Calculated properties

compound; space group; case; theory; maximum long-time d-shell magnetic moment in the paramagnetic phase [μ_B]; largest unscreened (instantaneous) d-shell local moment [μ_B]
L12 GaFe₃; Pm3̄m, cubic; W_{Fe} defect, 1 in 24; PBEsol+DMFT; 1.939; 2.383